First-principles data

compound  symmetry  functional  remark  net magnetic moment μ [μB per atom]
Sc2NiAs  P21/m  r²SCAN+rVV10  the magnetic order is undecided  0.00
B19 MoRh  Pmma  r²SCAN  -  0.00
cubic La₃YO₆  Ia-3  HSE  -  0.00
LaZrSbO6  P312  PBE0  -  0.00
PbSiO4  I-4  r²SCAN  -  0.00
orthorhombic SnVO₄  Cmmm  r²SCAN+U  -  0.17
rhombohedral Ti₂Co₃Sn₂  R3m  r²SCAN  the magnetic order is undecided  0.00
ZnInON  Pmc21  r²SCAN  -  0.00
tetragonal In₂GeTe₄  I-4  r²SCAN+rVV10  -  0.00
Ta₂Ni₃Si Laves phase  -  r²SCAN  -  0.48
orthorhombic La₃Ni₂Ge₂  Immm  GGA-PBEsol  -  0.00
monoclinic GaOsO₄  P2₁/c  r²SCAN  -  0.00
monoclinic GdS₂  P2₁/c  r²SCAN  -  0.00
monoclinic Pb₃V₂O₈  C2  HSE  -  0.00
YAgTe2  P-421m  r²SCANh  -  0.00
cubic Co₃CuN  Pm-3m  r²SCAN  -  0.98
orthorhombic Tb₂Mg₃Ni₂  Cmmm  r²SCAN  4f moments left out  0.00
hexagonal ordered InSe₀.₅S₀.₅  P-6m2  r²SCAN+rVV10  -  0.00
orthorhombic CaRhBi₂  Cmcm  r²SCAN  -  0.00
orthorhombic Fe₆BC  Pmc2₁  r²SCAN  -  1.77
orthorhombic Nb₂Rh₅  Cmmm  r²SCAN  -  0.00
monoclinic CaNiAs₂O₇  P2₁/c  r²SCAN+U  -  0.00
cubic Sc₃MgRh₄  Im-3m  r²SCAN  -  0.00
orthorhombic CdBeS₂  Pna2₁  r²SCAN+rVV10  -  0.00
cubic NaB₆  Pm-3m  r²SCAN  -  0.00
vacancy-ordered double perovskite Cs2TcCl6  Fm-3m  r²SCAN+rVV10  -  0.00
trigonal Li₃DyP₂  P-3m1  r²SCAN  4f moments left out  0.00
CaHgIn2  I4/mmm  r²SCAN  -  0.00
orthorhombic BaZn₂O₃  Immm  GGA-PBEsol  -  0.00
Ca3Ni2Ge3O12  C2/c  r²SCAN+U  -  0.10
tetragonal Ba₂CuOsO₆  I4/mmm  r²SCAN  -  0.26
orthorhombic Sm₃ZnO  Cmcm  r²SCAN  4f moments left out  0.00